Calculated properties

compound & space group & functional & lowest zone-center optical phonon frequency (negative if imaginary) [cm⁻¹] \\
\hline
trigonal Al$_{2}$InSbAs$_{2}$ & P3m1 & DFT (LDA) & 44.77 \\